First-principles data

a-HfO2 with a surface OH coverage of 6.7 per nm², reaction [C6H5N]H* + LaCp3 → [C6H5N]La(C5H5)2* + CpH (LaCp3 = tris(cyclopentadienyl)lanthanum) at a full inhibitor layer of aniline (bound by aniline + OH* → C6H6N* + H2O; 4.2 per nm²), less one molecule per cell,, 1.19 nm² periodic slab model by optB88-vdW//r2SCAN+rVV10 (remark: not checked against measurements; one patch of a glass that a learned potential made) → apparent activation energy relative to the separated reactants 0.50 eV, ΔE‡ (from the adsorbed state) 1.84 eV, reaction energy from the separated reactants to the adsorbed products 0.28 eV, overall reaction energy, separated reactants to separated products 0.05 eV
tungsten (110) surface with an ordered (2×1) oxygen adlayer in three-fold hollows at half-monolayer coverage, reaction Ru(tmm)(CO)3 → Ru(tmm)(CO)2* + CO* (Ru(tmm)(CO)3 = tricarbonyl(trimethylenemethane)ruthenium) at a full inhibitor layer of (dimethylamino)trimethylsilane (bound by SiMe3(NMe2) → SiC3H9* + C2H6N*; 1.2 per nm²), less one molecule per cell,, 1.70 nm² periodic slab model by rev-vdW-DF2//r2SCAN+rVV10 (remark: not checked against measurements; from a constrained structure, not a true saddle; other bonds change too; the top may be a constrained point on the way into the layer) → apparent activation energy relative to the separated reactants -0.14 eV, inhibitor-induced shift in transition-state energy (inhibited minus uninhibited surface, each at its best site) 0.43 eV
Ru(0001) + (2×2)-O_hcp at θ = 1/4, reaction HfCp(NMe2)3 → C11H22HfN3* + H* (by C-H scission, on the surface's metal atoms; HfCp(NMe2)3 = (cyclopentadienyl)tris(dimethylamido)hafnium), 1.01 nm² periodic slab model by optB88-vdW//r2SCAN+rVV10 (remark: r2SCAN+rVV10 missed its lab check on barriers; crowded by its periodic images) → apparent activation energy relative to the separated reactants -1.53 eV
pristine (100) surface of TiN, reaction [C6H5N]H* + ZnEt2 → [C6H5N]ZnEt* + C2H6 (ZnEt2 = diethylzinc) at a full inhibitor layer of aniline (bound by aniline → C6H6N* + ½ H2; 4.5 per nm²), less one molecule per cell,, 1.78 nm² periodic slab model by optB88-vdW//r2SCAN+rVV10 (remark: not checked against measurements) → apparent activation energy relative to the separated reactants 0.84 eV, overall reaction energy, separated reactants to separated products -1.33 eV